Calculated properties

ordered Sr₀.₂₅Ca₀.₇₅Mg₀.₂₅Zn₀.₇₅ in #69
functional: r2SCAN
Ca–neighbour distance averaged over the 14 closest atoms: 3.488 Å

Ca2MgTl4Al2 in C2/m
functional: r2SCAN
Ca–neighbour distance averaged over the 14 closest atoms: 3.452 Å
Mg–neighbour distance averaged over the 14 closest atoms: 3.379 Å

CaPb3Ag4Bi4 in Cm
functional: PBEsol
Ca–neighbour distance averaged over the 14 closest atoms: 3.487 Å
Pb–neighbour distance averaged over the 14 closest atoms: 3.503 Å